Crystal, Space group, Case, observed, Method, Remark, Result
Cu2LiSbS4, "I-42m, tetragonal", lattice parameters set to LiCu2BiS4 values, -, DFT (PBEsol), -, lowest zone-center optical phonon frequency (negative if imaginary) 76.09 cm^-1
BaCa3S4, P4/mmm, -, -, r2SCAN meta-GGA, -, computed energy band gap 2.59 eV
Mn7S3Te4, "Imm2, orthorhombic", -, -, HSE06 hybrid DFT, not the ground state, computed energy band gap 1.11 eV
InRb2KF4, "Pm, monoclinic", -, -, r2SCAN meta-GGA, -, hole effective mass m_h* harmonically averaged over directions 1.477 m_0
AgBrCl, "P21/m, monoclinic", "ε = +2% along [010], all other strain components zero", -, vdW-DF-C09, -, electronic density of states near the Fermi level (within about 0.2 eV) 0.833 states/eV per atom; strain energy 2.399 meV per atom; uniaxial stress (tension positive) 1.110 GPa
ZrNbAl, I4/mmm, -, -, r2SCAN+SOC, -, V/N 19.4 Å³/atom
MgZnSe2, P-4m2, at 2 GPa, -, HSE06+BSE, -, index of refraction at 589 nm (excitons included) 2.635
L12 TiIr3, Pm-3m, -, -, DFT (PBEsol), -, lowest zone-center optical phonon frequency (negative if imaginary) 133.7 cm^-1
GaRuBa2O6, "Fm-3m, cubic", -, -, DFT (PBEsol), not the ground state, formation energy -2.07 eV per atom
NiAuHf2, "Amm2, orthorhombic", -, -, DFT (PBEsol), -, computed energy band gap 0.00 eV
AgCd2InS4, I-42m, -, -, r2SCAN meta-GGA, -, V/N 25.0 Å³/atom
Ga2Ag2S3Te, "C2, monoclinic", biaxially strained by +1.5% in the (010) plane, -, revPBE0, -, lowest zone-center optical phonon frequency (negative if imaginary) 34.41 cm^-1
HfGeO4, "Cmmm, orthorhombic", -, -, DFT (PBEsol), -, static dielectric constant κ 20.4
Li2SrSiTe4, "I222, orthorhombic", -, -, r2SCAN meta-GGA, -, V/N 30.3 Å³/atom
TiNb2Mo3, Cmm2, -, -, HSE06 hybrid DFT, -, B_0 207 GPa
Au2AgTa3, "C2/m, monoclinic", -, -, PET-OMat-S (machine-learned potential), -, V/N 17.6 Å³/atom
Pb2MgSSe2, "P-3m1, trigonal", -, -, TM, -, hole effective mass m_h* harmonically averaged over directions 0.195 m_0
Zn6Se5Te, "P3m1, trigonal", -, -, r2SCAN meta-GGA, -, lowest zone-center optical phonon frequency (negative if imaginary) 30.66 cm^-1; average lattice thermal conductivity at room temperature 11.48 W/m-K; phonon thermal conductivity κ_ph in the plane normal to c at room temperature 12.79 W/m-K; isotropic average of the lattice thermal conductivity tensor at room temperature in the absence of isotopic disorder 12.06 W/m-K
CsCl-type PdMn, -, "+2% (110) biaxial strain, out-of-plane dimension fixed", "unstrained PdMn (P4/mmm): band gap 0 eV (metallic, no gap)", r2SCAN meta-GGA, not the ground state, computed energy band gap 0.00 eV
Sn3AuNi4, "P4/mmm, tetragonal", -, -, SevenNet-l3i5 (machine-learned potential), without LO-TO splitting, top zone-centre optical mode 159 cm^-1
LiAlSnPbO6, R3, -, -, mBJ, -, electron effective mass m* 0.41 m_0
Zn3Co, "I4/mmm, tetragonal", lattice parameters set to CoPt3 values, -, HSE06 hybrid DFT, -, computed energy band gap 0.00 eV
zincblende MgTe, -, biaxially strained by +1.6% in the (001) plane, "unstrained MgTe (zincblende, F-43m): band gap 3.4 eV (direct, low temperature)", DD-RSH-CAM, -, computed E_g (direct) 3.495 eV
Al3AsSb2, P-4m2, on the lattice of Ga3AsSb2, -, r2SCAN meta-GGA, -, computed energy band gap 1.13 eV
Al8Zr3Y, "P3m1, trigonal", -, -, PET-OMat-S (machine-learned potential), -, lowest zone-center optical phonon frequency (negative if imaginary) 116.2 cm^-1
Cd4BeS5, "I-4, tetragonal", -, -, r2SCAN meta-GGA, -, hole effective mass m_h* harmonically averaged over directions 0.418 m_0
PdTl2Cl3Br, "Amm2, orthorhombic", +0.8% [001] uniaxial strain, -, r2SCAN meta-GGA, -, longest Cl–X distance (X = first-shell neighbor) 2.333 Å; avg. transverse strain ε_T -0.230 %
BiEu2Sb2, "Immm, orthorhombic", -, -, DFT (PBEsol), -, spin polarization near the Fermi level 80.99 %; VRH shear modulus G 27.44 GPa; VRH-averaged elastic modulus E 69.12 GPa; largest local spin magnetic moment μ_spin 6.781 Bohr magnetons; ν_H 0.260; polycrystalline longitudinal sound velocity 3.166 km/s
Pt2Mo2TiHf3, "I4mm, tetragonal", -, -, MACE-MPA-0 (machine-learned potential), -, "VRH shear modulus G 56.24 GPa; VRH-averaged elastic modulus E 151.3 GPa; highest Gamma-point phonon wavenumber of the calculated cell 190.9 cm^-1; E_mix (ref. Hf2MoPt and Ti2MoPt, both P4/mmm) 16.19 meV per atom; ν_H 0.345; polycrystalline longitudinal sound velocity 4.165 km/s"
cubic perovskite FeSrO3, "Pm-3m, cubic", biaxially strained by -1.5% in the (110) plane, -, rVV10, -, V/N 11.3 Å³/atom
MgCdBaTe3, "Cmcm, orthorhombic", -, -, r2SCAN+D3(BJ)-ATM, -, ⟨ε_∞⟩ 7.480; n_∞ (orientational average) 2.735
GaVF3, "Pm-3m, cubic", -, -, HSE06 hybrid DFT, -, magnetic moment 0.00 μ_B/atom